crystal & case & theory & remark & initial-state part of the In 3d5/2 shift (relative to In bonded to 3 C in gaseous InMe3, after adding the adsorbate-free surface's work function) [eV] \\
\hline
TiN(111) with a complete NH monolayer at the would-be N positions & In atom (in C2H6In; bonded to 2 C, and to 2 N of the surface) of the adsorbed product of the step N-H* + InMe3 → N-InMe2* + CH4, at a coverage of 1.08/nm² & r2SCAN ΔSCF on r2SCAN+rVV10 geometries & not checked against measurements; an idealized termination; the product may have lower forms & -1.09 \\